LAK on r2SCAN geometries run on amorphous InGaZnO4 (cooled at 270 K/ps), Zn atom (bonded to 4 O; 2.01 Å from the defect) at an O vacancy (charge +2; the missing O was bonded to 1 In, 1 Ga and 1 Zn; nearest metals In at 1.9 Å, Zn at 2.0 Å, Ga at 2.5 Å, Ga at 3.1 Å and Ga at 3.3 Å) (remark: such values missed their lab check; a learned potential made the glass) finished: ⁶⁷Zn quadrupole coupling constant (C_Q) = -22.3 MHz
LAK on r2SCAN geometries run on a-In–Ga–Zn–O with cation ratio In:Ga:Zn = 5:1:3, Zn atom (bonded to 4 O; 3.87 Å from the defect) at an O vacancy holding one H (charge +1; as H on metal; the missing O was bonded to 2 In and 1 Zn; nearest metals In at 2.1 Å, In at 2.1 Å, Zn at 2.2 Å, In at 3.2 Å and Zn at 3.2 Å) (remark: such values missed their lab check; a learned potential made the glass) finished: ⁶⁷Zn quadrupole coupling constant (C_Q) = -31.0 MHz
LAK on r2SCAN geometries run on In-Zn-O in the amorphous phase (In:Zn at. ratio 1:3), Zn atom (bonded to 4 O; 2.49 Å from the defect) at interstitial H (charge +1; as a hydroxyl; nearest metals Zn at 2.5 Å, Zn at 2.5 Å, Zn at 2.5 Å, Zn at 2.6 Å and Zn at 2.7 Å) (remark: such values missed their lab check; a learned potential made the glass) finished: ⁶⁷Zn quadrupole coupling constant (C_Q) = -23.2 MHz
r²SCAN run on amorphous In-Ga-Zn oxide (In:Ga:Zn = 1:1:2), Zn atom (bonded to 3 O; to 4 O without the defect; 1.76 Å from the defect) at an O vacancy (charge 0; the missing O was bonded to 1 In and 3 Zn; nearest metals In at 1.6 Å, Zn at 1.8 Å, Zn at 2.3 Å, Zn at 2.4 Å and Ga at 3.6 Å) (remark: such values missed their lab check; a learned potential made the glass) finished: ⁶⁷Zn quadrupole coupling constant (C_Q) = 31.8 MHz, ηQ = 0.38
r²SCAN run on a-In–Ga–Zn–O with cation ratio In:Ga:Zn = 10:1:1, Zn atom (bonded to 4 O; to 5 O without the defect; 2.43 Å from the defect) at an O vacancy holding one H (charge +1; as H on metal; the missing O was bonded to 3 In and 1 Zn; nearest metals In at 2.1 Å, In at 2.2 Å, Zn at 2.4 Å, In at 2.8 Å and In at 3.4 Å) (remark: such values missed their lab check; a learned potential made the glass) finished: ⁶⁷Zn quadrupole coupling constant (C_Q) = 29.8 MHz, ηQ = 0.17
r²SCAN run on In-Zn-O in the amorphous phase (In:Zn at. ratio 2:1), Zn atom (neighbours O at 1.91, 1.92 and 2.02 Å; H at 1.74 Å; nearest metal In at 3.12 Å; 1.74 Å from the defect) at an O vacancy holding one H (charge -1; as H on metal; the missing O was bonded to 3 In and 1 Zn; nearest metals Zn at 1.8 Å, In at 1.8 Å, In at 2.2 Å, Zn at 2.9 Å and In at 3.2 Å) (remark: such values missed their lab check; a learned potential made the glass; it may ionize in a larger cell; metals trap two of the electrons, and in HSE06 such forms are almost never as stable as charge +1) finished: ⁶⁷Zn quadrupole coupling constant (C_Q) = -19.9 MHz, ηQ = 0.70
LAK on r2SCAN geometries run on a-In–Ga–Zn–O with cation ratio In:Ga:Zn = 5:1:6, Zn atom (bonded to 4 O; to 5 O without the defect; 2.10 Å from the defect) at an O vacancy (charge 0; the missing O was bonded to 2 In and 2 Zn; nearest metals Zn at 2.1 Å, In at 2.3 Å, Zn at 2.3 Å, In at 2.5 Å and Zn at 2.9 Å) (remark: such values missed their lab check; a learned potential made the glass; it may ionize in a larger cell) finished: ⁶⁷Zn quadrupole coupling constant (C_Q) = 24.3 MHz
HSE06 on r2SCAN geometries run on a-In–Ga–Zn–O with cation ratio In:Ga:Zn = 2:3:1, Zn atom (bonded to 5 O; 2.51 Å from the defect) at interstitial H (charge -1; as a hydroxyl; nearest metals Zn at 2.5 Å, Ga at 2.5 Å, Ga at 2.6 Å, Ga at 2.8 Å and Ga at 3.2 Å) (remark: such values missed their lab check; a learned potential made the glass; metals trap two of the electrons, and in HSE06 such forms are almost never as stable as charge +1) finished: ⁶⁷Zn quadrupole coupling constant (C_Q) = 5.3 MHz
r²SCAN run on Ga-Zn-O in the amorphous phase (Ga:Zn at. ratio 1:1), Zn atom (bonded to 4 O; to 5 O without the defect; 3.95 Å from the defect) at interstitial H (charge -1; as a hydroxyl; nearest metals Ga at 2.4 Å, Zn at 2.4 Å, Zn at 2.7 Å, Zn at 3.1 Å and Zn at 3.2 Å) (remark: such values missed their lab check; a learned potential made the glass; metals trap two of the electrons, and in HSE06 such forms are almost never as stable as charge +1; includes a lasting rearrangement of the glass; the sign means little, as η is near 1) finished: ⁶⁷Zn quadrupole coupling constant (C_Q) = 21.6 MHz, ηQ = 0.93
r²SCAN run on amorphous In-Ga-Zn oxide (In:Ga:Zn = 1:1:4), Zn atom (bonded to 3 O; to 4 O without the defect; 2.32 Å from the defect) at an O vacancy holding two H (charge +2; as one H on metal and a hydroxyl; the missing O was bonded to 4 Zn; nearest metals Zn at 2.0 Å, Zn at 2.3 Å, Zn at 2.3 Å, Zn at 2.3 Å and Zn at 3.5 Å) (remark: such values missed their lab check; a learned potential made the glass) finished: ⁶⁷Zn quadrupole coupling constant (C_Q) = 55.6 MHz, ηQ = 0.24
HSE06 on r2SCAN geometries run on a-In–Ga–Zn–O with cation ratio In:Ga:Zn = 1:3:6, Zn atom (bonded to 4 O; 3.76 Å from the defect) at an O vacancy holding two H (charge +2; as one H on metal and a hydroxyl; the missing O was bonded to 1 In, 1 Ga and 2 Zn; nearest metals Ga at 1.9 Å, Zn at 2.0 Å, Zn at 2.2 Å, In at 3.1 Å and Ga at 3.5 Å) (remark: such values missed their lab check; a learned potential made the glass) finished: ⁶⁷Zn quadrupole coupling constant (C_Q) = -17.7 MHz
r²SCAN run on amorphous In-Ga-Zn oxide (In:Ga:Zn = 2:1:2), Zn atom (bonded to 4 O; 3.54 Å from the defect) at an O vacancy holding one H (charge +1; as H on metal; the missing O was bonded to 1 In, 1 Ga and 2 Zn; nearest metals Zn at 2.0 Å, Zn at 2.0 Å, Ga at 2.2 Å, In at 2.9 Å and Zn at 3.1 Å) (remark: such values missed their lab check; a learned potential made the glass; includes a lasting rearrangement of the glass) finished: ⁶⁷Zn quadrupole coupling constant (C_Q) = -29.6 MHz, ηQ = 0.80
r2SCAN with semicore states run on a-In–Ga–Zn–O with cation ratio In:Ga:Zn = 2:1:1, Zn atom (bonded to 4 O at 1.92 to 2.16 Å), defect-free, quenched sample 2 (remark: such values missed their lab check; a learned potential made the glass; the sign means little, as η is near 1) finished: ⁶⁷Zn quadrupole coupling constant (C_Q) = -27.5 MHz
r²SCAN run on amorphous In-Ga-Zn oxide (In:Ga:Zn = 4:1:1), Zn atom (bonded to 4 O; 2.42 Å from the defect) at interstitial H (charge -1; as a hydroxyl; nearest metals In at 2.3 Å, Zn at 2.4 Å, In at 2.5 Å, Zn at 2.5 Å and In at 2.7 Å) (remark: such values missed their lab check; a learned potential made the glass; it may ionize in a larger cell; metals trap two of the electrons, and in HSE06 such forms are almost never as stable as charge +1) finished: ⁶⁷Zn quadrupole coupling constant (C_Q) = -21.0 MHz, ηQ = 0.41
r²SCAN run on amorphous Ga-Zn oxide (Ga:Zn = 1:5), Zn atom (bonded to 3 O; 2.57 Å from the defect) at interstitial H (charge -1; as a hydroxyl; nearest metals Zn at 2.4 Å, Zn at 2.4 Å, Zn at 2.6 Å, Zn at 2.6 Å and Zn at 3.3 Å) (remark: such values missed their lab check; a learned potential made the glass; it may ionize in a larger cell; metals trap two of the electrons, and in HSE06 such forms are almost never as stable as charge +1; includes a lasting rearrangement of the glass) finished: ⁶⁷Zn quadrupole coupling constant (C_Q) = 55.2 MHz, ηQ = 0.28